Task: estimate the DD-RSH-CAM result for interstitial Cu in tungstenite (tungsten(IV) sulfide) [P6₃/mmc, hexagonal] (remark: this charge state isn't settled).
Answer: r_min(Cu–S), charge state q = +1 2.15 angstrom, r_min(Cu–S), charge state q = 0 2.42 angstrom and r_min(Cu–S), charge state q = -1 2.40 angstrom